Computed values

Within r2SCAN+rVV10, tetrakis(dimethylamido)zirconium adsorbed on amorphous SiO₂ with 4.1×10¹⁴ OH/cm² (slab cell with a surface area of 1.45 nm²) (remark: not checked against measurements; one patch of a glass that a learned potential made; the slab has a lower form) is found to have an adsorption energy for molecular (undissociated) adsorption, negative if favourable of -1.39 eV.
Within optB88-vdW//r2SCAN+rVV10, Mo(CO)6 adsorbed on a full inhibitor layer of acetylacetone (enol) (bound by Hacac → C5H7O2* + ½ H2; 2.7 per nm²) on bare tungsten(110) (slab cell with a surface area of 1.48 nm²) (remark: not checked against measurements) is found to have an adsorption energy for molecular (undissociated) adsorption, negative if favourable of -0.50 eV.